DFT results

When Sr2Ni3 (Cmce) is calculated with SevenNet-l3i5 (machine-learned potential), the K_0 is 47 GPa.
When WMoS2Se2 (P2/m, no. 10) is calculated with PET-MAD-S 1.6+D3(BJ) (machine-learned potential), the K_0 is 51 GPa.
We ran PET-OMat-S (machine-learned potential) on Fe4Al3Si (P4/mmm, no. 123) and found that its K_0 is 179 GPa.
We ran PBEsol on Ta4V5WC5 (P3m1, no. 156) and found that its K_0 is 253 GPa.
When ScCr3W2 (Cm) is calculated with PET-OMat-S (machine-learned potential), the K_0 is 188 GPa.
When Ge5C3 (I-42m, no. 121) is calculated with GFN1-xTB (tight binding), the K_0 is 122 GPa.
We ran rVV10 on Cr2Se2ClI (Pmm2, no. 25) and found that its K_0 is 32 GPa.
When Zr4C2NO (Cmmm, no. 65) is calculated with SevenNet-0 (machine-learned potential), the K_0 is 228 GPa.
When Mg2Cd2S3Se (P4/mmm, no. 123) is calculated with PET-OMat-S (machine-learned potential), the K_0 is 68 GPa.
We ran PBEsol on LaPdAs (Cmcm, no. 63) and found that its K_0 is 103 GPa.
When Nb8Fe (Fmmm, no. 69) is calculated with MACE-MPA-0 (machine-learned potential), the K_0 is 181 GPa.
When MgPt3O8 (R-3m, no. 166) is calculated with LDA, the K_0 is 80 GPa.